Calculated properties

When VPtAl (F-43m) is calculated with PET-MAD-S 1.6 (machine-learned potential), the formation energy is -0.6 eV per atom.
When NbPt3 (Pm-3m) is calculated with PET-OMat-S (machine-learned potential), the lowest optical phonon at the zone centre (negative if imaginary) is 93.78 cm⁻¹.